{"compound": "Sr2MgBr6", "space_group": "P21/c", "method": "an estimate of Eu²⁺'s light (r2SCAN+U ΔSCF and a learned potential's force constants, scaled to measurement)", "estimated energy of the Eu(II) 5d → 4f emission transition [eV]": 3.04}
{"compound": "KLiSi2O5", "space_group": "#4", "method": "an estimate of Eu²⁺'s light (r2SCAN+U ΔSCF and a learned potential's force constants, scaled to measurement)", "estimated energy of the Eu(II) 5d → 4f emission transition [eV]": 2.83}
{"compound": "K4NaAlS4", "space_group": "I222", "method": "an estimate of Eu²⁺'s light (r2SCAN+U ΔSCF and a learned potential's force constants, scaled to measurement)", "estimated energy of the Eu(II) 5d → 4f emission transition [eV]": 1.88}
{"compound": "ordered Rb0.5K0.5SiH3", "space_group": "#166", "method": "r2SCAN+U ΔSCF estimate, scaled to measurement (by force constants at a structure that a learned potential relaxed and DFT didn't)", "estimated energy of the Eu(II) 5d → 4f emission transition [eV]": 2.24}
{"compound": "strontium hexafluorosilicate (SrSiF6)", "space_group": "#166", "method": "an estimate of Eu²⁺'s light (r2SCAN+U ΔSCF and a learned potential's force constants, scaled to measurement)", "estimated energy of the Eu(II) 5d → 4f emission transition [eV]": 3.75}
{"compound": "RbY2F7", "space_group": "#65", "method": "an estimate of Eu²⁺'s light (r2SCAN+U ΔSCF and a learned potential's force constants, scaled to measurement)", "estimated energy of the Eu(II) 5d → 4f emission transition [eV]": 2.96}
{"compound": "RbKGeF6", "space_group": "#216", "method": "an estimate of Eu²⁺'s light (r2SCAN+U ΔSCF and a learned potential's force constants, scaled to measurement)", "estimated energy of the Eu(II) 5d → 4f emission transition [eV]": 3.75}
{"compound": "strontium bromide (SrBr2)", "space_group": "#61", "method": "an estimate of Eu²⁺'s light (r2SCAN+U ΔSCF and a learned potential's force constants, scaled to measurement)", "estimated energy of the Eu(II) 5d → 4f emission transition [eV]": 3.00}
{"compound": "BaCaSiS4", "space_group": "#62", "method": "an estimate of Eu²⁺'s light (r2SCAN+U ΔSCF and a learned potential's force constants, scaled to measurement)", "estimated energy of the Eu(II) 5d → 4f emission transition [eV]": 2.33}
{"compound": "strontium aluminum fluoride (SrAlF5)", "space_group": "#15", "method": "an estimate of Eu²⁺'s light (r2SCAN+U ΔSCF and a learned potential's force constants, scaled to measurement)", "estimated energy of the Eu(II) 5d → 4f emission transition [eV]": 3.33}
{"compound": "Sr3P6O6N8", "space_group": "#147", "method": "an estimate of Eu²⁺'s light (r2SCAN+U ΔSCF and a learned potential's force constants, scaled to measurement)", "estimated energy of the Eu(II) 5d → 4f emission transition [eV]": 2.44}
{"compound": "Sr3PO4N", "space_group": "#186", "method": "an estimate of Eu²⁺'s light (r2SCAN+U ΔSCF and a learned potential's force constants, scaled to measurement)", "estimated energy of the Eu(II) 5d → 4f emission transition [eV]": 2.12}
{"compound": "K2NaAlO3", "space_group": "Cmme", "system": "site: K", "method": "an estimate of Eu²⁺'s light (r2SCAN+U ΔSCF and a learned potential's force constants, scaled to measurement)", "estimated energy of the Eu(II) 5d → 4f emission transition [eV]": 2.02}
{"compound": "NaBa4B3N6", "space_group": "#229", "method": "an estimate of the light of Eu²⁺ (r2SCAN+U ΔSCF, scaled to measurement, and a learned potential's force constants for a structure that it relaxed and DFT didn't)", "estimated energy of the Eu(II) 5d → 4f emission transition [eV]": 1.92}
{"compound": "SrAl2Se4", "space_group": "#66", "method": "an estimate of Eu²⁺'s light (r2SCAN+U ΔSCF and a learned potential's force constants, scaled to measurement)", "estimated energy of the Eu(II) 5d → 4f emission transition [eV]": 2.75}
{"compound": "calcium magnesium orthosilicate olivine", "system": "site: Mg", "method": "an estimate of Eu²⁺'s light (r2SCAN+U ΔSCF and a learned potential's force constants, scaled to measurement)", "estimated energy of the Eu(II) 5d → 4f emission transition [eV]": 1.64}
{"compound": "Ba2SrBr6", "space_group": "#71", "method": "an estimate of Eu²⁺'s light (r2SCAN+U ΔSCF and a learned potential's force constants, scaled to measurement)", "estimated energy of the Eu(II) 5d → 4f emission transition [eV]": 3.08}
{"compound": "SrAlH4Cl", "space_group": "#156", "method": "an estimate of Eu²⁺'s light (r2SCAN+U ΔSCF and a learned potential's force constants, scaled to measurement)", "estimated energy of the Eu(II) 5d → 4f emission transition [eV]": 3.01}
{"compound": "calcium cyanamide (CaCN2)", "space_group": "#166", "method": "an estimate of Eu²⁺'s light (r2SCAN+U ΔSCF and a learned potential's force constants, scaled to measurement)", "estimated energy of the Eu(II) 5d → 4f emission transition [eV]": 2.23}
{"compound": "potassium bromide (KBr)", "space_group": "#221", "method": "an estimate of Eu²⁺'s light (r2SCAN+U ΔSCF and a learned potential's force constants, scaled to measurement)", "estimated energy of the Eu(II) 5d → 4f emission transition [eV]": 2.90}
{"compound": "KSrP", "space_group": "#62", "method": "an estimate of Eu²⁺'s light (r2SCAN+U ΔSCF and a learned potential's force constants, scaled to measurement)", "estimated energy of the Eu(II) 5d → 4f emission transition [eV]": 1.92}
{"compound": "strontium thioaluminate (SrAl2S4)", "space_group": "#4", "method": "an estimate of Eu²⁺'s light (r2SCAN+U ΔSCF and a learned potential's force constants, scaled to measurement)", "estimated energy of the Eu(II) 5d → 4f emission transition [eV]": 2.76}